transition-state theory on r2SCAN+rVV10 gives the reaction Co(CO)3(NO) → Co(CO)2(NO)* + CO on amorphous SiO$_{2}$ with 4.1 OH/nm² (1.45 nm² cell, gas at 10 Pa) (remark: this method missed its lab check on sticking probabilities; one patch of a glass that a learned potential made; the slab has a lower form) a log10 of the net rate per site in s⁻¹, ignoring competing reactions (150 °C) of -10.4, a log10 of the net rate per site in s⁻¹, ignoring competing reactions (250 °C) of -8.3, a log10 of the net rate per site in s⁻¹, ignoring competing reactions (350 °C) of -6.8 and a log10 of the net rate per site in s⁻¹, ignoring competing reactions (450 °C) of -5.7.

r2SCAN+rVV10 predicts that the reaction MoO2(acac)2 → C10H13MoO6* + H* (by C-H scission; MoO2(acac)2 = bis(acetylacetonato)dioxomolybdenum) at a full inhibitor layer of acetylacetone (enol) (bound by Hacac → C5H7O2* + ½ H2; 2.7 per nm²) on bare W(110) slab (1.48 nm² cell) (remark: not checked against measurements) has a transition-state energy (relative to the separated reactants) of 0.53 eV, an activation barrier (from the adsorbed state) of 1.45 eV, a shift of the transition-state energy by the inhibitor (inhibited less uninhibited surface, each at its best site) of 6.84 eV and a reaction energy (from the separated reactants to the adsorbed products) of 0.12 eV.

r2SCAN+rVV10 gives the reaction Mo(MeCp)(CO)(NO)* + H2 → MoH(CO)(NO)* + MeCpH on AlN(0001), with NH2 on three in four of the top Al atoms and NH3 on the rest, carrying the product of Mo(MeCp)(CO)2(NO) → Mo(MeCp)(CO)(NO)* + CO (1.00 nm² cell) (remark: not checked against measurements; the adsorbed and transition states count from slightly different forms of the surface; the polar slab has an unscreened field; the reference surface relaxed to a lower form) an activation barrier (from the adsorbed state) of 1.37 eV.

r2SCAN+rVV10 gives MoCl5 adsorbed on a full inhibitor layer of butanethiol (bound by BuSH + OH* → C4H9S* + H2O; 3.8 per nm²), less one molecule per cell, on model Ru native oxide: disordered RuO$_{2}$ overlayer on Ru(0001), 3.8 OH per nm² (1.57 nm² cell) (remark: it binds more strongly between the inhibitors; one patch of a glass that a learned potential made; the adsorbed precursor is ionized, so this holds only at about one per cell; the reference layer relaxed to a lower form) a shortest distance from the molecule's Cl to an inhibitor's S of 3.37 Å, a height of the precursor's Mo above the undisturbed layer's top heavy atom of 1.4 Å and a net Bader charge of the adsorbed molecule of -0.49 e.